Simulation summary

La3NbO7 (Cmcm) by PBE -> longest distance from La to its first shell of neighbours 2.762 Å
La1 O1 S1 (Cmce, No. 64), ε_biax = -2.25% in the (001) plane by r2SCAN -> longest distance from La to its first shell of neighbours 2.413 Å, strain normal to the (001) plane 1.684 %